Computed values

(110) ZnF₂, reaction Zn* + 2 F* + Sn(acac)2(g) → Zn vacancy + ZnF(acac)(g) + SnF(acac)(g) at a top Zn atom (originally bonded to 5 F), 1.65 nm² surface cell; rev-vdW-DF2//r2SCAN+rVV10 (remark: r2SCAN+rVV10 missed its lab check on which materials etch); ΔE_rxn per atom removed (overall reaction): 2.45 eV
the gas-phase ion-pair formation e⁻ + GaFCl2 → GaCl2⁺ + F⁻ + e⁻; B2GP-PLYP-D3(BJ)//ωB97X-D3(BJ) (remark: not checked against measurements); 0 K thermochemical threshold energy: 9.93 eV
SiO₂(101) (α-cristobalite, single SiOH: 4.9 nm⁻²), Nb atom (bonded to 5 Cl, and to O of the surface) of intact adsorbed NbCl5, adsorption density 0.61 nm⁻²; PBEsol ΔSCF on r2SCAN+rVV10 geometries (remark: not checked against measurements; less sure for a transition metal in a compound); Nb 3d5/2 core-level shift with respect to Nb bound to 5 Cl atoms in gaseous NbCl₅: -0.85 eV
RhCl3 adsorbed on Si-terminated MnP-type RhSi(011) (axes b < a < c) precovered with 3.8 N(CH3)2 per nm², surface cell area 1.58 nm²; rev-vdW-DF2 (remark: this method missed its lab check on clean surfaces; the layer rearranges into a higher form than its reference, and a lower one may exist; an adsorbed state may be short-lived; it may split as it lands); surface binding energy of the adsorbate, E_b (negative if bound): -4.40 eV; E_ads − E_ads(clean surface), positive if weaker: 0.39 eV
the gas-phase dissociation AsMe2(NCO) → AsMe(NCO) + CH3; r2SCAN-D4//ωB97X-D3(BJ) (remark: not checked against measurements); D_0: 2.47 eV
clean Cu(111) vs. β-Si₃N₄(0001) bearing 6.0 OH/nm² and 6.0 NH/nm², initial uptake of HfCl4 after the inhibitor acetylacetone (enol) (100 Pa; a layer with a one-molecule gap in each cell wherever it stays), precursor pressure of 10 Pa; transition-state theory on optB88-vdW//r2SCAN+rVV10 (no better than guessing on published processes) (remark: r2SCAN+rVV10 missed its lab check on sticking probabilities; first steps on ideal surfaces, not a film's selectivity; the limits are for a further step that takes 1 s or no time; the slab has a lower form; this approach missed its lab check on selectivity; uptake on Cu(111) may be too high; uptake on hydroxylated Si3N4 may be too low); lower bound of log10 of the Cu(111)-to-hydroxylated-Si₃N₄ uptake-rate ratio at 150 °C: -8.1; lower bound of log10 of the Cu(111)-to-hydroxylated-Si₃N₄ uptake-rate ratio at 250 °C: -9.6; lower bound of log10 of the Cu(111)-to-hydroxylated-Si₃N₄ uptake-rate ratio at 350 °C: -4.6; upper limit of log10 of the uptake rate on Cu(111) over that on hydroxylated Si₃N₄ at 150 °C: 6.5; upper limit of log10 of the uptake rate on Cu(111) over that on hydroxylated Si₃N₄ at 250 °C: 6.2; upper limit of log10 of the uptake rate on Cu(111) over that on hydroxylated Si₃N₄ at 350 °C: 6.0
LaPtGe [I41md], r2SCAN structure; PBEsol + Boltzmann transport with a constant mean free path (remark: the same calculation in r2SCAN missed its lab check); ordinary Hall coefficient R_0 at 295 K in a weak field parallel to a (negative for electron-like carriers): 3.28 ×10⁻¹⁰ m³/C; initial slope dρ_H/dB of the ordinary Hall resistivity at 295 K for B ∥ c (negative if electron-like): -0.302 ×10⁻¹⁰ m³/C; ordinary ⟨R_H⟩ (295 K, B → 0, orientation average): 2.09 ×10⁻¹⁰ m³/C
amorphous InGaZnO₄ with 6.9 OH/nm², reaction O-H* + Si(OEt)4 → O-Si(OEt)3* + EtOH (first ligand exchange), 1.16 nm² surface cell; r2SCAN+rVV10 (remark: one patch of a glass that a learned potential made); ΔE_ZPE of the TS with respect to the separated reactants: -0.08 eV; zero-point energy correction to the reaction energy from the separated reactants to the separated products: 0.01 eV
bare W(110), H2O adsorbed on a full inhibitor layer of 2,2,6,6-tetramethyl-3,5-heptanedione (enol) (bound by Hthd → C11H19O2* + ½ H2; 1.3 per nm²), 1.48 nm² cell; RPBE//r2SCAN+rVV10 (remark: r2SCAN+rVV10 missed its lab check on layers' densities and losses); E_ads of the molecule (negative = bound): 0.00 eV
gas-phase ligand exchange between HfF₄ and Si₂H₆ to form HfHF₃ and SiH₃SiH₂F; r2SCAN-D4//ωB97X-D3(BJ) (remark: not checked against measurements); H(products) − H(reactants) at 298 K: 104.7 kJ mol⁻¹
HfO2 on Si(001), O atom (bonded to 3 Hf at 2.08 to 2.13 Å; 6.5 Å into the amorphous HfO2 from the interface) in a stack; HSE06 hybrid DFT (remark: one small model of the interface); O IAO charge (ground state): -0.80 e
wurtzite AlN with 16.7% Be and 16.7% Ti on the cation sublattice, zero stress, one Al₃₂Be₈Ti₈N₄₈ special quasirandom structure (SQS); DFT (PBEsol) (remark: the same calculation in r2SCAN+rVV10 missed its lab check); ordinary component of the high-frequency dielectric tensor, E ⊥ c: 5.55; high-frequency dielectric constant parallel to the c axis: 5.97
gaseous ZrCl(NMe2), name: chloro(dimethylamido)zirconium; binary-encounter-Bethe (BEB) theory on Hartree-Fock orbitals with an ωB97M-V threshold (remark: not checked against measurements; Hartree-Fock's electronic state may differ from DFT's; a ground state's spin is unsure); total electron impact ionisation cross-section at 8 eV: 0.483 Å²; total electron impact ionisation cross-section at 10 eV: 1.16 Å²; total electron impact ionisation cross-section at 12 eV: 2.00 Å²; total electron impact ionisation cross-section at 15 eV: 3.94 Å²; total electron impact ionisation cross-section at 20 eV: 7.36 Å²; total electron impact ionisation cross-section at 30 eV: 11.9 Å²
electron-attachment-induced fragmentation of vapor-phase BClI into BI⁻ and neutral Cl; PBE0-D3(BJ)//ωB97X-D3(BJ) (remark: not checked against measurements); 0 K thermochemical threshold energy: 3.26 eV
Mo at the (11-22)[1-100] symmetric tilt grain boundary in hcp Ru, substituting on the most open Ru site, one solute atom per 0.95 nm²; r2SCAN meta-GGA (remark: this method missed its lab check); segregation energy relative to a substitutional site in bulk Ru (negative = favorable segregation): -0.15 eV
antipolar HfO₂, orthorhombic, SG 61 (Pbca), variable-cell relaxation to zero stress; DFT (PBEsol) (remark: not checked against measurements); energy referenced to the polar Pca21 structure: -16.7 meV per formula unit